Computed values

rhombohedral cesium thallium oxide CsTlO$_{2}$ [No. 166], (11$\bar{2}$0) face, thickness t = 3.5 Å / DFT-HSE06 / mean NN distance: 2.272 Å / slab thickness d between the centres of the outermost atoms: 2.682 Å / shortest interatomic distance: 2.044 Å
tetragonal As$_{4}$CdGeIn$_{2}$ [No. 121], (100) face, thickness t = 6.0 Å / DFT-r2SCAN / mean NN distance: 2.604 Å / slab thickness d between the centres of the outermost atoms: 5.651 Å / shortest interatomic distance: 2.478 Å
monoclinic gallium aluminum arsenide Ga$_{4}$AlAs$_{5}$ [No. 8], (010) face, thickness t = 6.0 Å / DFT-r2SCAN / mean NN distance: 2.439 Å / slab thickness d between the centres of the outermost atoms: 4.480 Å / shortest interatomic distance: 2.422 Å
NbAu4Ag [P4/mmm], (110) surface, 6.1 Å film / DFT-r2SCAN / mean NN distance: 2.821 Å / slab thickness d between the centres of the outermost atoms: 4.188 Å / shortest interatomic distance: 2.736 Å
trigonal yttrium copper selenide YCuSe$_{2}$ [No. 156], (11$\bar{2}$0) face, thickness t = 8.1 Å / DFT-HSE06 / mean NN distance: 2.492 Å / slab thickness d between the centres of the outermost atoms: 6.628 Å / shortest interatomic distance: 2.375 Å
hexagonal sodium tantalum vanadium selenide Na$_{2}$TaVSe$_{4}$ [No. 187], (11$\bar{2}$0) face, thickness t = 3.5 Å / DFT-r2SCAN / mean NN distance: 2.600 Å / slab thickness d between the centres of the outermost atoms: 2.132 Å / shortest interatomic distance: 2.451 Å
gallium antimonide GaSb, film, in (100) orientation,, roughly 14 Å in thickness, outermost Sb sites occupied by P / DFT-PBEsol / mean NN distance: 2.628 Å / thickness between the outermost atoms: 9.946 Å / nearest-neighbour distance from a substitution site to the rest of the slab: 2.443 Å
trigonal indium tin chromium fluoride InSnCrF$_{6}$ [No. 143], ultrathin sheet, 1 monolayer / rev-vdW-DF2 / mean NN distance: 1.999 Å / thickness between the outermost atoms: 3.660 Å / length of lattice vector a: 5.817 Å
tetragonal AcOPZn [No. 129], (100) face, thickness t = 14.3 Å / DFT-HSE06 / mean NN distance: 2.407 Å / slab thickness d between the centres of the outermost atoms: 12.48 Å / shortest interatomic distance: 2.327 Å
cubic CrIr$_{3}$ intermetallic [No. 221], (111) face, thickness t = 6.5 Å / DFT-PBEsol (remark: doubtful) / mean NN distance: 2.605 Å / slab thickness d between the centres of the outermost atoms: 4.234 Å / shortest interatomic distance: 2.594 Å
tetragonal Sr$_{8}$Ag intermetallic [No. 139], (101) face, thickness t = 8.4 Å / DFT-r2SCAN / mean NN distance: 3.349 Å / slab thickness d between the centres of the outermost atoms: 7.218 Å / shortest interatomic distance: 3.053 Å
cubic lithium oxide Li$_{2}$O [No. 225], (110) face, thickness t = 14.6 Å / DFT-HSE06 / mean NN distance: 1.948 Å / slab thickness d between the centres of the outermost atoms: 12.84 Å / shortest interatomic distance: 1.901 Å